At the optB86b-vdW level, a phosphorus substitutional on selenium (site 4 of 4) in trigonal Pt5SSe4Te5 (space group P3m1, no. 156) (substituted fraction x = 1/12) shows an electronic DOS in a window of about ±0.4 eV centered on the Fermi energy of 0.375 states/eV per atom.
At the PBEsol level, a slab cut parallel to the (100) plane of Rb3NiO2 (around 9 angstroms thick, outermost rubidium swapped out for sodium) (remark: doubtful) shows a total magnetic moment per atom of 0.17 Bohr magnetons per atom.